Within DFT-LDA, hexagonal ThMg35B72 (space group P6/mmm) is found to have a total magnetic moment per atom of 0.00 Bohr magnetons per atom.

Fe2Au3B (space group P21/m) was studied in r²SCAN (remark: the magnetic order is undecided), where its total magnetic moment per atom equals 0.87 Bohr magnetons per atom.

InMo3O6 (space group P6322) was studied in r²SCAN, where its total magnetic moment per atom equals 0.00 Bohr magnetons per atom.

hexagonal Ba3Ti3O6(BO3)2 (space group P-62m) was studied in HSE, where its total magnetic moment per atom equals 0.00 Bohr magnetons per atom.

Within r2SCAN+rVV10, tetragonal Ta13W6Tl (space group P4/nmm) is found to have a total magnetic moment per atom of 0.00 Bohr magnetons per atom.

Y3Sb5O12 (space group I-43m) was studied in r²SCAN, where its total magnetic moment per atom equals 0.00 Bohr magnetons per atom.

Within r2SCAN+U, orthorhombic V2Mo3O12 (space group Pbcn) is found to have a total magnetic moment per atom of 0.00 Bohr magnetons per atom.

monoclinic NaInSn2Se2S4 (space group C2/m) was studied in r2SCAN+rVV10, where its total magnetic moment per atom equals 0.00 Bohr magnetons per atom.

Within r²SCAN, monoclinic TaNbC (space group P2_1/m) is found to have a total magnetic moment per atom of 0.00 Bohr magnetons per atom.

orthorhombic HfW3Cl10 (space group Pnnm) was studied in r2SCAN+rVV10, where its total magnetic moment per atom equals 0.00 Bohr magnetons per atom.

Within r²SCAN, monoclinic LiSr2Zn2GaN4 (space group C2/m) is found to have a total magnetic moment per atom of 0.00 Bohr magnetons per atom.

monoclinic Co47BeSi23B (space group Pm) was studied in r²SCAN (remark: the magnetic order is undecided), where its total magnetic moment per atom equals 0.48 Bohr magnetons per atom.